Mo2SSe2Te [Cm] was studied in r2SCAN+rVV10 (remark: doubtful: it includes the strain energy of another functional's geometry), where its formation energy equals -0.69 eV/atom. Bi2Co2TaSc [Pmn21] was studied in MACE-MPA-0 (machine-learned potential), where its formation energy equals -0.18 eV/atom. Within r2SCAN+rVV10, NiRuSi [Pnma] is found to have a formation energy of -0.54 eV/atom. Within SevenNet-l3i5 (machine-learned potential), Mo5Nb4Ta [P4/mmm] is found to have a formation energy of -0.16 eV/atom. Ag2GaAlO4 [I-4] was studied in RPA@r2SCAN (remark: doubtful: it includes the strain energy of another functional's geometry), where its formation energy equals -1.74 eV/atom. Within r2SCAN+SOC, GaBiSe3 [P21/m] (remark: doubtful: it includes the strain energy of another functional's geometry) is found to have a formation energy of -0.43 eV/atom. elpasolite-type AlNaCs2F6 was studied in hybrid DFT (HSE06), where its formation energy equals -3.27 eV/atom. Co3Fe3Cr2Mn3Si5 [R3m] was studied in DFT (r2SCAN) (remark: doubtful), where its formation energy equals -0.29 eV/atom.